According to r2SCAN+rVV10, a Si dangling bond (backed by three C) near the interface of SiO2 on 4H-SiC(1-100) (0.2 Å into the 4H-SiC from interface 1, total charge 0, reaction: Si• + H2 → Si-H + H) (remark: one path at one site in one model; the same calculation in HSE06 missed its lab check) has an initial-state energy relative to the isolated neutral dangling bond and gas-phase H2 of -0.12 eV and a reaction energy for infinitely separated reactants and products of 0.74 eV.
According to HISS, an O3≡Si• dangling bond near the SiO2/Si(001) interface (3.1 Å into the amorphous SiO2 from interface 1, total charge 0, reaction: Si• + H2 → Si-H + H) (remark: one path at one site in one model; the same calculation in HSE06 missed its lab check) has an initial-state energy relative to the isolated neutral dangling bond and gas-phase H2 of -0.01 eV, an energy of the transition state with respect to the neutral dangling bond plus free H2 of 0.47 eV and a reaction energy for infinitely separated reactants and products of 0.18 eV.
At the RPBE level, a Ga dangling bond (backed by three N) near the interface of Si3N4 on the polar faces of Al0.25Ga0.75N (0.6 Å into the Al0.25Ga0.75N from interface 1, the metal face, (0001), of Al0.25Ga0.75N against Si3N4, total charge 0, reaction: Ga• + H2 → Ga-H + H) (remark: one path at one site in one model; the released atom ends up bonded, not free; an end point may not be fully relaxed; the path dips below its start; not checked against measurements) shows an initial-state energy relative to the isolated neutral dangling bond and gas-phase H2 of 1.06 eV.
At the r2SCAN level, a Si dangling bond (backed by two Si and one O) near the interface of HfO2/SiO2 on Si(001) (model 2) (0.5 Å into the Si from interface 1, the upper (001) face of Si against SiO2, total charge 0, reaction: Si• + H2 → Si-H + H) (remark: one path at one site in one model; the released atom ends up bonded, not free; the same calculation in HSE06 missed its lab check) shows an initial-state energy relative to the isolated neutral dangling bond and gas-phase H2 of -0.05 eV, an energy of the transition state with respect to the neutral dangling bond plus free H2 of 0.74 eV, a final-state energy relative to the isolated neutral dangling bond and gas-phase H2 of -1.07 eV and a reaction energy for infinitely separated reactants and products of 1.01 eV.